Computed values

compound  space group  method  remark  energy of mixing from TiSnS2Se2 and HfSnS2Se2 in the Cm structure [meV/atom]
HfTiSn2S4Se4  P1  vdW-DF-cx  doubtful: it includes the strain energy of another functional's geometry  2.758